Simulation summary

With PBEsol on r²SCAN geometries, we obtain for amorphous Ta4N5 with one added Cu atom (largest interstitial voids as initial sites, relaxed, arithmetic mean over sites) (remark: the same calculation in r2SCAN missed its lab check; a learned potential made the glass; the glass settled further at some sites; an estimate, as the glass settled further at some sites; single hops understate the barrier to diffusion) a saddle-point solution energy of the lowest-barrier hop vs. bulk Cu of 1.91 eV.
Calculations on a single interstitial V atom in a-TaC (largest interstitial voids as initial sites, relaxed, arithmetic mean over sites) with r²SCAN (remark: this method missed its lab check; a learned potential made the glass; an estimate, as the glass settled further at some sites; the glass settled further at some sites; single hops understate the barrier to diffusion) yield a saddle-point solution energy of the lowest-barrier hop vs. bulk V of 0.50 eV.
With r²SCAN, we obtain for amorphous Ta36Si14N50 with one added Al atom (largest interstitial voids as initial sites, relaxed, arithmetic mean over sites) (remark: this method missed its lab check; a learned potential made the glass; the glass settled further at some sites; an estimate, as the glass settled further at some sites; single hops understate the barrier to diffusion) a saddle-point solution energy of the lowest-barrier hop vs. bulk Al of 1.10 eV.
With r²SCAN, we obtain for amorphous Ru70Ta30 with one added Pd atom (largest interstitial voids as initial sites, relaxed, arithmetic mean over sites) (remark: not checked against measurements; a learned potential made the glass; some hops end in hardly any well) a saddle-point solution energy of the lowest-barrier hop vs. bulk Pd of 2.08 eV.
Calculations on amorphous WN with one added Au atom (largest interstitial voids as initial sites, relaxed, arithmetic mean over sites) with RPBE on r²SCAN geometries (remark: the same calculation in r2SCAN missed its lab check; a learned potential made the glass; an estimate, as the glass settled further at some sites; some hops end in hardly any well; single hops understate the barrier to diffusion) yield a saddle-point solution energy of the lowest-barrier hop vs. bulk Au of 3.02 eV.
Calculations on amorphous Ta4N5 with one added Rh atom (largest interstitial voids as initial sites, relaxed, arithmetic mean over sites) with r²SCAN (remark: this method missed its lab check; a learned potential made the glass; an estimate, as the glass settled further at some sites; the glass settled further at some sites; single hops understate the barrier to diffusion) yield a saddle-point solution energy of the lowest-barrier hop vs. bulk Rh of 1.60 eV.
Calculations on amorphous Cu50Zr50 with one added Ga atom (largest interstitial voids as initial sites, relaxed, arithmetic mean over sites) with RPBE on r²SCAN geometries (remark: not checked against measurements; a learned potential made the glass; other atoms move most in some hops) yield a saddle-point solution energy of the lowest-barrier hop vs. bulk Ga of 0.24 eV.
With r²SCAN, we obtain for amorphous Ta4N5 with one added Si atom (largest interstitial voids as initial sites, relaxed, arithmetic mean over sites) (remark: this method missed its lab check; a learned potential made the glass; an estimate, as the glass settled further at some sites; single hops understate the barrier to diffusion) a saddle-point solution energy of the lowest-barrier hop vs. bulk Si of 1.76 eV.